First-principles data

According to r²SCAN, an In atom (bonded to 6 O; 2.64 Å from the defect) at an O vacancy holding two H (charge +2; as one H on metal and a hydroxyl; the missing O was bonded to 2 In, 1 Ga and 1 Zn; nearest metals Ga at 1.7 Å, Zn at 2.0 Å, In at 2.6 Å, In at 2.9 Å and Ga at 3.1 Å) in underdense amorphous InGaZnO4 of density 5.53 g/cm³ (remark: such values missed their lab check, which had only other elements; a learned potential made the glass) has a quadrupole coupling constant C_Q of ¹¹⁵In of -454 MHz and a quadrupolar asymmetry parameter ηQ of 0.24.

At the RPBE//r2SCAN+rVV10 level, the reaction O-Zr(NMe2)3* + H → O-Zr(NMe2)2* + HNMe2 (ligand's removal by a hydrogen atom; following O-H* + Zr(NMe2)4 → O-Zr(NMe2)3* + HNMe2; the grafted Zr is bonded to one O and one OH of the surface) on OH-terminated α-cristobalite SiO2(101), 4.9 single SiOH/nm² (slab model with a 1.63 nm² lateral cell) (remark: not checked against measurements; other bonds change too) shows an energy of reaction between isolated reactants and isolated products of -1.21 eV, an energy change from separated reactants to products still adsorbed on the surface of -1.29 eV and an energy cost of desorbing the gaseous product from the surface of 0.08 eV.